{"compound": "ordered InSe1.25S0.75", "space_group": "Cm", "method": "HSE06+D3(BJ)", "energy relative to the composition-weighted average of InSe2 and InS2 in their C2/m forms [meV per atom]": 12.98}
{"compound": "ordered InSe0.25S1.75", "space_group": "Cm", "method": "DFT (LDA)", "remark": "doubtful: it includes the strain energy of another functional's geometry", "energy relative to the composition-weighted average of InSe2 and InS2 in their C2/m forms [meV per atom]": 7.142}